DFT results

Task: estimate the RPBE-D3//r²SCAN+rVV10 result for Et2Zn on the bare (110) face of GaSb (coverage 0.63 per nm², intact) (remark: the same calculation in r2SCAN+rVV10 missed its lab check; at best metastable, as a reacted form is lower in r2SCAN+rVV10).
Answer: adsorption energy (negative if bound) -0.68 eV

Q: What does optB88-vdW on rev-vdW-DF2 geometries give for an ordered monolayer of the alkyne C8H6 (R-C≡CH → RCC* + ½ H2, R = phenyl) on clean Co(0001) (3.81 molecules per nm², 2 per cell) (remark: not checked against measurements)?
A: The monolayer formation energy per molecule from the uncoated substrate and the vapor (negative values favorable) is -2.35 eV.

Task: estimate the r²SCAN result for InAs (indium monoarsenide) [F$\bar{4}$3m] (in hydrostatic tension).
Answer: d$_{min}$(In–As) at peak stress (neighbor pairs of the unstrained lattice) 3.02 Å and max. In-As interatomic distance at max. stress (zero-strain neighbor list) 3.02 Å

Q: What does HISS give for a water molecule added to amorphous indium–gallium oxide (In:Ga = 2:1), either intact or as two hydroxyl groups (mean over sites beside voids, Fermi level at the conduction band minimum, against water vapour) (remark: a learned potential made the glass; not checked against measurements, and a related check on crystals missed; without dispersion)?
A: The energy of formation, q = 0, as two hydroxyl groups is -1.02 eV and the E$_{f}$ at q = 0, intact molecule is -0.35 eV.

Task: estimate the ωB97M-V//r²SCAN+rVV10 result for SiH2(NEt2)2 adsorbed on fluorinated bixbyite In2O3(111), with 3.4 bridging F per nm² (coverage 0.56 per nm², intact) (remark: not checked against measurements; at best metastable, as a reacted form is lower in r2SCAN+rVV10; a bond of the surface opens).
Answer: adsorption energy (negative if bound) -1.93 eV

Task: estimate the r²SCAN result for the As$_{\mathrm{Ga}}$-B$_{\mathrm{Ga}}$ complex in GaAs (gallium monoarsenide) (charge +1, Cs symmetry, local vibrational mode: the highest of 3).
Answer: Δω$_{harm}$ (¹¹B→¹⁰B at defect B) 22.8 1/cm

Task: estimate the GGA-PBEsol result for a periodically ordered alloy containing 1 S_W per 16 W lattice sites in W (wolfram) [Im$\bar{3}$m] (neutral W15S cell of symmetry P4mm).
Answer: average lattice constant a (per host unit cell) 3.149 Å, ⟨b⟩ of the host's cell 3.148 Å and average lattice constant ⟨c⟩ in terms of the host cell 3.148 Å

Q: What does PBEsol on HSE06 geometries give for the Hf$_{\mathrm{Al}}$-Zn$_{\mathrm{Al}}$ complex in AlN (aluminium nitride) (charge -1, spin 1/2, about Cs symmetry, nucleus: N with 4 Al at 1.87 to 1.90 Å, 3.55 Å from the atom with the most spin)?
A: The isotropic part of the nitrogen-14 hyperfine tensor is 26.7 MHz, the nitrogen-14 anisotropic hyperfine parameter (A∥ − a)/2 is 1.16 MHz, the ¹⁴N NQCC is 0.05 MHz and the N↑ − N↓ in the atom's Voronoi cell is 0.040 electrons.